We ran DFT (r2SCAN) on Cu (Fm-3m, no. 225) (uniaxial deformation normal to the (100) planes, Poisson effect suppressed) (remark: past the first instability in r2SCAN) and found that its distance between the Cu-Cu neighbours that the load stretches most (at 18% tensile strain) is 2.763 Å, its distance between the Cu-Cu neighbours that the load stretches most (at 21% tensile strain) is 2.805 Å, its distance between the Cu-Cu neighbours that the load stretches most (at 21.8% tensile strain) is 2.815 Å, its distance between the Cu-Cu neighbours that the load stretches most (at 22.5% tensile strain) is 2.825 Å, its distance between the Cu-Cu neighbours that the load stretches most (at 24% tensile strain) is 2.846 Å and its distance between the Cu-Cu neighbours that the load stretches most (at 27% tensile strain) is 2.888 Å.

When a Cu–S defect pair (Cu_i–S_O) in quartz (SiO2) (P3221, no. 154) (charge +1, atom: Si with 3 O at 1.59 to 1.64 Å and 1 S at 2.13 Å, 2.1 Å from the defect) is calculated with r2SCAN ΔSCF (remark: such values missed their lab check; the frozen core may make Si's shifts 10 to 20% too large), the core-level Si 2p binding-energy shift (relative to the perfect crystal) is 0.84 eV, the initial-state part of the Si 2p shift (relative to the perfect crystal) is 1.31 eV and the final-state (screening) part of the Si 2p shift (relative to the perfect crystal) is -0.47 eV.

When the reaction O-H* + Mo(NtBu)2(NMe2)2 → O-Mo(NtBu)2(NMe2)* + HNMe2 (Mo(NtBu)2(NMe2)2 = bis(tert-butylimido)bis(dimethylamido)molybdenum) on native copper oxide modeled as Cu2O(100) with 5.6 bridging OH nm⁻² (supercell area of 1.43 nm²) is calculated with HSE06-D3(BJ)//r2SCAN+rVV10 (remark: r2SCAN+rVV10 missed its lab check on barriers), the activation barrier (from the adsorbed state) is 0.40 eV and the transition-state energy (relative to the separated reactants) is -1.06 eV.

When P substituting for Al at the (211) twin boundary in θ-CuAl2 (2.71 solutes per nm² of boundary) is calculated with r2SCAN + Landauer transport (remark: this method missed its lab check on pure metals' clean boundaries; may include another fault beside the boundary; may not be converged), the specific resistance added to the clean boundary's is 0.25 fΩ m², the specific resistance is 1.16 fΩ m², the mean electron reflection probability is 52.5 % and the Landauer conductance per area is 0.4515 ×10¹⁵ S/m².

When O vacancy with added H near the amorphous Al2O3/amorphous InGa3Zn2O8 interface (at a depth of 0.3 Å in amorphous InGa3Zn2O8 from interface 1) is calculated with hybrid DFT (HSE06) (remark: one site in one model; includes a wider rearrangement of the stack; a lower structure may be missing; the passivant doesn't stay bonded at the defect; its depth differs with its charge; not checked against measurements), the passivation reaction energy (negative if exothermic) exchanging atoms with H2 molecules (Fermi level at mid-gap of amorphous InGa3Zn2O8) is -1.64 eV.

When La-substituted polar orthorhombic Hf0.5Zr0.5O2 with La on 6.25% of cation sites and 1.56% of the O sites vacant to compensate it ((001) film, +1% epitaxial strain, one Hf15Zr15La2O63 SQS supercell) is calculated with r2SCAN+rVV10 (remark: not checked against measurements), the theoretical band gap (counting any defect levels) is 3.9 eV.

When Ti(C2H4)I3(a) → TiI3(a) + C2H4(a) at the Al-terminated Al3Ti(110) surface is calculated with harmonic transition-state theory on optB88-vdW//rev-vdW-DF2 (remark: the same calculation in rev-vdW-DF2 missed its lab check on barriers; the program warned about an electronic state), the log10 of the forward rate constant in s⁻¹ (200 °C) is 9.3, the log10 of the forward rate constant in s⁻¹ (300 °C) is 10.0, the log10 of the forward rate constant in s⁻¹ (400 °C) is 10.5 and the log10 of the backward rate constant in s⁻¹ (300 °C, per site at unit coverages) is 11.4.

We ran HSE06 on r2SCAN geometries on an In atom (bonded to 6 O; 3.05 Å from the defect) at interstitial H (charge +1; as a hydroxyl; nearest metals Zn at 2.4 Å, In at 2.5 Å, In at 2.8 Å, In at 3.0 Å and In at 3.1 Å) in amorphous In-Ga-Zn oxide (In:Ga:Zn = 5:1:3) (remark: such values missed their lab check, which had only other elements; a learned potential made the glass) and found that its quadrupole coupling C_Q of ¹¹⁵In is -135 MHz.

When a Ti atom (in C6H18N3Ti; bonded to 3 N, and to O of the surface) of the adsorbed product of the step O-H* + Ti(NMe2)4 → O-Ti(NMe2)3* + HNMe2 on anatase TiO2(001) hydroxylated to 4.7 terminal OH groups/nm² (coverage 0.78 × 10¹⁴ cm⁻²) is calculated with r2SCAN+rVV10 (remark: the real surface's full reconstruction is left out; the product may have lower forms), the bond length Ti-N is 1.88 Å, the bond length Ti-O (to the surface) is 1.96 Å and the height above the adsorbate-free surface's top heavy atom is 2.0 Å.

When an O vacancy near the interface of Si4O5N2 on Si(001) (1.5 Å into the amorphous Si4O5N2 from interface 1, at a site bonded to 2 Si, Fermi level at the VBM of Si, against O2 molecules) is calculated with hybrid DFT (HSE06) (remark: one site in one model; not checked against measurements), the formation energy (charge 0) is 5.21 eV.

When Sb on Al's site in α-Al2O3 (R-3c) (in its lowest form at each charge) is calculated with hybrid DFT (HSE06) (remark: not checked against measurements), the change in formation energy at a hydrostatic volume change of -1.5% (charge +2, Fermi level at the valence band top) is 232 meV, the change in formation energy at a hydrostatic volume change of +1.5% (charge +2, Fermi level at the valence band top) is -223 meV, the change in formation energy at -2% biaxial strain in the (001) plane (charge +2, Fermi level at the valence band top) is 608 meV, the change in formation energy at +2% biaxial strain in the (001) plane (charge +2, Fermi level at the valence band top) is -145 meV, the change in formation energy at -1% strain under uniaxial stress along [100] (charge +2, Fermi level at the valence band top) is 107 meV and the change in formation energy at +1% strain under uniaxial stress along [100] (charge +2, Fermi level at the valence band top) is -26 meV.

When LuMo6Se8 (R-3) (r2SCAN structure) is calculated with DFT (r2SCAN), the mean Fermi velocity is 1.64 ×10⁵ m/s.

We ran DFT (r2SCAN) on a Ga atom (bonded to 4 O; 2.64 Å from the defect) at interstitial H (charge +1; as a hydroxyl; nearest metals Ga at 2.2 Å, Ga at 2.3 Å, Ga at 2.6 Å, Ga at 2.8 Å and Ga at 3.4 Å) in amorphous GaZnO_x (Ga/Zn = 2/1) (remark: such values missed their lab check; a learned potential made the glass) and found that its quadrupole coupling C_Q of ⁷¹Ga is -11.0 MHz and its field-gradient asymmetry η is 0.74.

When an In atom (bonded to 6 O; 2.73 Å from the defect) at interstitial H (charge +1; as a hydroxyl; nearest metals In at 2.7 Å, In at 2.7 Å, In at 2.7 Å, Ga at 3.0 Å and In at 3.3 Å) in amorphous InGaO_x (In/Ga = 1/1) is calculated with HSE06 on r2SCAN geometries (remark: such values missed their lab check, which had only other elements; a learned potential made the glass), the quadrupole coupling C_Q of ¹¹⁵In is 153 MHz.

When the aqueous reaction H2O2 + Ge(OH)3(OGeF(OH)2) → GeF(OH)2(OOH) + Ge(OH)4 (undissociated molecules at 1 mol/L in pure water, no explicit solvent) is calculated with ωB97M-V/C-PCM//B3LYP-D4 (remark: checked against only a few measurements), the Gibbs energy of reaction at 25 °C is 21.1 kJ/mol.

We ran LC-ωPBE-D3(BJ)/SMD//B3LYP-D4 on the aqueous cleavage of the Sn-O bond of Sn(OH)3-OIn(OH)2(H2O) (a cluster model of an oxide of In, Ga, Zn or Sn, such as IGZO or ITO) by HCl (3 further explicit waters, etchant at 1 mol/L, its parts already together, a path on which the metal first binds the new group) (remark: this method missed its lab check; the metal has fewer neighbors than in many solids, so may react far more easily than its film; the metal may hold too few waters; ωB97M-V's barriers on metals are below measured ones; forms with a further bridge, which can be much lower, were left out) and found that its Gibbs energy barrier at 25 °C (largest rise from the reactants or any minimum reached first) is 62.7 kJ/mol and its log10 of the Eyring rate per bond in s⁻¹ (25 °C, 1 mol/L of preassociated etchant) is 1.8.

When a pseudomorphic monolayer of Ag on Ru(0001) is calculated with r2SCAN+rVV10 (remark: the added element's arrangement is assumed), the d-band centre of top-layer Ag relative to the Fermi level is -4.62 eV.

When Mo-site Sn in free-standing 2H-MoSe2 single layer is calculated with dielectric-dependent range-separated hybrid r2SCAN, the most stable charge with Fermi level in mid gap is 0.00 e, the highest stable charge is 1 e and the lowest stable charge is -2 e.

We ran rev-vdW-DF2 on an adlayer of SiH on Si-terminated C49-TiSi2(021) (axes a < c < b) (1.36 nm² cell) and found that its work function (11.8 per nm²) is 4.34 eV, its mean Bader charge per adsorbate (11.8 per nm²) is -0.09 e, its work function (12.5 per nm²) is 4.43 eV and its mean Bader charge per adsorbate (12.5 per nm²) is -0.08 e.

We ran HSE06 + Boltzmann transport with a constant mean free path on TaCoB2 (Pnma, no. 62) (r2SCAN-optimized geometry with lattice parameters b < a < c) (remark: not checked against measurements) and found that its transverse orbital magnetoresistance Δρ/ρ (averaged over three axes, with field times mean free path at 100 T nm) is 3.0 %, its transverse orbital magnetoresistance Δρ/ρ (averaged over three axes, with field times mean free path at 1000 T nm) is 97 %, its longitudinal orbital magnetoresistance Δρ/ρ (averaged over three axes, with field times mean free path at 100 T nm) is 0.93 % and its longitudinal orbital magnetoresistance Δρ/ρ (averaged over three axes, with field times mean free path at 1000 T nm) is 17 %.

We ran LAK on r2SCAN geometries on an O atom (bonded to 1 Ga and 2 Zn; 2.77 Å from the defect) at an O vacancy holding two H (charge 0; as two H on metals; the missing O was bonded to 2 Ga and 1 Zn; nearest metals Ga at 1.9 Å, Ga at 2.0 Å, Zn at 2.2 Å, Ga at 3.1 Å and Ga at 3.2 Å) in amorphous oxide with a metal composition of In:Ga:Zn = 1:3:2 (remark: such values missed their lab check; a learned potential made the glass) and found that its quadrupole coupling C_Q of ¹⁷O is 4.71 MHz.

We ran r2SCAN+rVV10 on monoclinic (P21/c) ZrO2 with Ga on 6.25% of the cation sites and compensating vacancies on 1.56% of the O sites (clamped to the polar phase's (001) plane at -2% biaxial strain, in its own lowest orientation, one quasi-random Zr30Ga2O63 cell) and found that its effective coordination number of Ga is 5.3, its mean bond length of Ga is 1.983 Å, its effective coordination number of Zr is 6.5, its mean bond length of Zr is 2.119 Å, its effective coordination number of O is 3.3 and its mean bond length of O is 2.111 Å.

We ran transition-state theory on rev-vdW-DF2//r2SCAN+rVV10 on the reaction [C5H7O2]* + WF6 → F* + [C5H7O2]WF5* at a full inhibitor layer of acetylacetone (enol) (bound by Hacac → C5H7O2* + ½ H2; 3.4 per nm²), less one molecule per cell, on bare TiN(100) surface (1.78 nm² surface unit cell, gas-phase pressure of 10 Pa) (remark: not checked against measurements; from a constrained structure, not a true saddle; its electronic state is in doubt; other bonds change too; the adsorbed precursor is ionized, so this holds only at about one per cell; with estimated vibrations) and found that its log10 of the net rate per site in s⁻¹, ignoring competing reactions (250 °C) is 0.1, its log10 of the net rate per site in s⁻¹, ignoring competing reactions (400 °C) is 0.2 and its log10 of the net rate per site in s⁻¹, ignoring competing reactions (550 °C) is 0.2.

We ran HSE06 (partly with r2SCAN force constants) + T-matrix and Boltzmann transport on O-site S (SO) in β-Ga2O3 (O site (CN = 3, incl. 2 Ga_oct), charge 0, direction-averaged) (remark: the same calculation in r2SCAN missed its lab check) and found that its threshold defect concentration (lowering the lattice thermal conductivity at 300 K by 10%) is 1.6e+20 cm⁻³.